Calculated properties

When neutral $\mathrm{O_{i}}$ in SnIn$_{3}$Ag$_{10}$Sb$_{2}$ (Pm, no. 6) (32-atom cell) is calculated with PBEsol, the electronic density of states near the Fermi level (within about 0.4 eV) is 0.305 states/eV per atom.